DFT results

RPBE//r²SCAN+rVV10 gives the reaction BuSH → SBu* + H* (by S-H scission; BuSH = butanethiol) on clean Ta(110) (simulation cell cross-section 1.23 nm²) (remark: not checked against measurements) an annealed-surface reaction energy, separated reactants to adsorbed products of -3.05 eV. r²SCAN+rVV10 gives one V atom on free-standing monolayer h-BN with a four-atom hole (one N and its three neighbours) whose 6 rim atoms each carry one H (at the transition state for passing through) an out-of-plane distance from the center plane of the sheet of 0.38 Å, a Bader charge of V of 0.38 e, a Hirshfeld spin moment of V of 3.95 μB, a net spin moment of 5 μB, a shortest V-N distance of 2.19 Å and a deformation energy of the sheet of 0.96 eV. PBEsol gives wurtzite Al0.67Sc0.33N with 8.33% B on the cation sublattice ((0001) layer biaxially strained by +1%, one Al28Sc16B4N48 quasirandom cell, no configurational averaging) (remark: not checked against measurements) a lattice constant a of 3.284 Å and a unit-cell parameter c of 4.821 Å. r²SCAN+rVV10 predicts that HCHO adsorbed on the clean Rh(111) surface (not dissociated, surface concentration 1.01E14 cm-2) has a net Bader charge of the adsorbate of -0.46 e and a change in work function on adsorption (ΔΦ) of -0.19 eV. scalar-relativistic r²SCAN gives an isolated pair of neutral C and Cr atoms (lowest electronic state found, spin-unrestricted) a ⟨S²⟩ value at R = 1.4 Å of 2.33. r2SCAN gives ZnPdSc in Cmcm, No. 63 (DFT-r2SCAN optimised structure, a0 < c0 < b0) a Fermi velocity averaged over the Fermi surface of 5.97 ×10⁵ m/s. r²SCAN ΔSCF predicts that a Ga atom (with a share of the trapped electrons; neighbours O at 1.88, 1.89 and 1.95 Å; nearest metal Ga at 2.77 Å; 1.53 Å from the defect) at an O vacancy (charge 0; the missing O was bonded to 2 In and 2 Ga; nearest metals Ga at 1.5 Å, Ga at 1.9 Å, In at 2.4 Å, In at 2.5 Å and Zn at 3.5 Å) in a-In–Ga–Zn–O with cation ratio In:Ga:Zn = 4:2:3 (remark: not checked against measurements; a learned potential made the glass; it may ionize in a larger cell) has an EB(Ga 2p) − ⟨EB(Ga 2p, defect-free film)⟩ of -0.57 eV. ωB97M-V//PBE0-D3(BJ) gives the gas-phase reaction [GaMe2(OEt)]2 → 2 GaMe2(OEt) (remark: not checked against measurements) a dissociation enthalpy (T = 298 K) of 191.6 kJ mol⁻¹, a free energy change ΔG for the reaction at 298 K, 1 bar of 127 kJ mol⁻¹, a free energy change ΔG for the reaction at 500 K, 1 bar of 84 kJ mol⁻¹ and a free energy change ΔG for the reaction at 700 K, 1 bar of 42 kJ mol⁻¹. transition-state theory on rev-vdW-DF2//r²SCAN+rVV10 predicts that the reaction OH* + imidazole → N2C3H3* + H2O on amorphous SiO2 with 4.1 OH per nm² (1.45 nm² cell, gas at 10 Pa) (remark: this method missed its lab check on sticking probabilities; one patch of a glass that a learned potential made; the adsorbed and transition states count from slightly different forms of the surface; the reference surface relaxed to a lower form; the slab has a lower form) has an Arrhenius activation energy Ea with the adsorbed state as initial state, T = 250 °C of 1.95 eV and a lg(k/s⁻¹) for the reaction starting from the adsorbed state, 250 °C of -7.4. r²SCAN-D4/SMD//B3LYP-D4 with 12 explicit outer waters gives the reduction half-cell [Pt(OH)3(H2O)3]⁺ + 2 e⁻ ⇌ [Pt(OH)3(H2O)]⁻ + 2 H2O (aqueous) (remark: the method's mean absolute error on like measurements is 0.30 V) a standard reduction potential vs. SHE of 0.38 V. ωB97M-V/SMD//B3LYP-D4 with no outer waters gives the aqueous conversion of [Ni(C2O4)(OH)(H2O)3]⁻ (octahedral, triplet, ligand bound by 2 carboxyl O) to [Ni(C2O4)(OH)(H2O)4]⁻ (octahedral, triplet, ligand bound by 1 carboxyl O) (balanced by liquid water; ligand, in any protonation state: oxalate) (remark: not checked against measurements) a ΔG⦵ at 25 °C of 38.4 kJ mol⁻¹. r2SCAN predicts that monoclinic (P21/c) Hf0.5Zr0.5O2 with Ge on 9.38% of the cation sites (stress-free, one quasi-random Zr15Hf14Ge3O64 cell) (remark: not checked against measurements) has an energy difference from the polar Pca2_1 phase, E − E(Pca2_1) of -42.8 meV per formula unit. rev-vdW-DF2//PBE0-D3(BJ) predicts that the gas-phase reaction CH3CH(OH)CH2NCH2 → CH3CHOH + CH2NCH2 (remark: not checked against measurements) has an enthalpy change for the reaction at 298 K of 293.2 kJ mol⁻¹. RPBE predicts that cluster of 5 Sn atoms on Ru(0001) (unreacted with the surface) (remark: the same calculation in r2SCAN+rVV10 missed its lab check) has an energy of the heaped or upright form less the flat-lying form of 1.16 eV. rev-vdW-DF2//r²SCAN+rVV10 predicts that the removal of one surface atom as H2O(g) on hydroxylated anatase TiO2(001), with 4.7 terminal OH per nm², after adsorbing 4.7 HCl per nm² (1.28 nm² cell) (remark: not checked against measurements; an upper bound) has a removal energy at the easiest site found, with any ligands taken from the surface of 1.20 eV. r2SCAN gives an O atom (bonded to 1 In, 1 Ga and 2 Zn; 3.43 Å from the defect) at an O vacancy holding one H (charge +1; as H on metal; the missing O was bonded to 1 Ga and 3 Zn; nearest metals Zn at 1.8 Å, Zn at 1.9 Å, Zn at 2.6 Å, Ga at 3.0 Å and In at 3.4 Å) in amorphous InGaZnO4 (remark: such values missed their lab check; a learned potential made the glass; the sign means little, as η is near 1) a ¹⁷O quadrupolar coupling constant C_Q of 1.87 MHz and an EFG asymmetry parameter η of 0.92.